First-principles data

ωB97X-D3(BJ) predicts that gaseous Pt(OH)(acac) (name: (acetylacetonato)(hydroxo)platinum) has a shortest center-to-ligand Pt-O distance of 1.918 Å, a center-to-ligand d_max(Pt–O) of 2.018 Å, a smallest O–Pt–O valence angle of 92 deg and a maximum O-Pt-O angle of 163 deg.